Simulation summary

crystal, symmetry, method, shear modulus [GPa], Young's modulus [GPa], Poisson ratio, density [g/cm³], hydrostatic bulk modulus [GPa], universal anisotropy index
Mn₂Zr₂Ge₂C, I4/mmm, r2SCAN meta-GGA, 80.0, 195, 0.22, 6.89, 117, 0.50
Pd₆HfLa, P4/mmm, r2SCAN meta-GGA, 63.8, 167, 0.31, 11.6, 147, 0.07
ZrPtCuIn, F-43m, r2SCAN meta-GGA, 40.4, 112, 0.38, 11.2, 156, 3.5
LaB₂C, R-3m, r2SCAN meta-GGA, 103, 249, 0.21, 5.52, 141, 0.31
SnGaPd₄Sc₂, R-3m, r2SCAN meta-GGA, 31.9, 88.9, 0.39, 8.75, 138, 2.6
Ir₂Zr₂Mg, Immm, r2SCAN meta-GGA, 43.1, 119, 0.37, 10.6, 157, 1.7
MoSrF₅, C2/c, r2SCAN+U, 22.5, 60.7, 0.35, 3.76, 66.9, 10
Li₄CaB₂O₆, Pnnm, r2SCAN meta-GGA, 38.5, 101, 0.31, 2.40, 85.7, 0.48
Hf3Ni4Sb4, I-42m, r2SCAN meta-GGA, 71.7, 180, 0.25, 9.59, 122, 0.02
Cu₂SiSe₄, I-42m, r2SCAN meta-GGA, 12.9, 34.9, 0.36, 5.06, 38.0, 1.9
Ni9SnSb2, P4/mmm, r2SCAN meta-GGA, 78.8, 207, 0.32, 9.81, 188, 0.09
SnHfS₄, C2/m, r2SCAN+rVV10, 22.0, 54.8, 0.24, 5.13, 26.2, 5.1